Task: estimate the DFT (PBEsol) result for an isolated Co adatom on the single-layer Cu0.75Co0.25/Cu(100) surface alloy (remark: the same calculation in r2SCAN+rVV10 missed its lab check on metal adatoms; a lower site may have been missed; the added element's arrangement is assumed).
Answer: adsorption energy referenced to the isolated gas-phase atom (negative if bound) -4.362 eV

Task: estimate the RPBE result for one adsorbed Ta atom on an Ru(10-10) substrate (remark: the same calculation in r2SCAN+rVV10 missed its lab check on metal adatoms; the program warned about an electronic state; the slab's magnetism may be an artefact).
Answer: adsorption energy referenced to the isolated gas-phase atom (negative if bound) -7.421 eV

Task: estimate the RPBE result for a single Co adatom on one layer of pseudomorphic Cu on Ir(111) (remark: the same calculation in r2SCAN+rVV10 missed its lab check on metal adatoms; the added element's arrangement is assumed).
Answer: adsorption energy referenced to the isolated gas-phase atom (negative if bound) -2.635 eV

Q: What does HSE06+D3(BJ)//r2SCAN+rVV10 give for a single Si adatom on α-quartz SiO2(0001) with 9.7 geminal silanols per nm² (remark: not checked against measurements; the adatom is only metastable, as it can react with the surface)?
A: The adsorption energy referenced to the isolated gas-phase atom (negative if bound) is -0.916 eV.

Q: What does r2SCAN+rVV10 give for one adsorbed Os atom on an Zn(0001) substrate (remark: this method missed its lab check on metal adatoms; the adatom is partly embedded, or the surface buckles under it)?
A: The adsorption energy referenced to the isolated gas-phase atom (negative if bound) is -4.585 eV.

Task: estimate the HSE06+D3(BJ)//r2SCAN+rVV10 result for a single Ti adatom on monolayer WSe2 under 3% of biaxial tension (remark: the same calculation in r2SCAN+rVV10 missed its lab check on metal adatoms).
Answer: adsorption energy referenced to the isolated gas-phase atom (negative if bound) -1.748 eV

Task: estimate the rev-vdW-DF2 result for an individual sodium atom on otherwise adsorbate-free W2N(001) with a tetragonal β-Mo2N-type lattice (remark: the same calculation in r2SCAN+rVV10 missed its lab check on metal adatoms; the surface is metastable, as it has a lower form).
Answer: adsorption energy referenced to the isolated gas-phase atom (negative if bound) -1.727 eV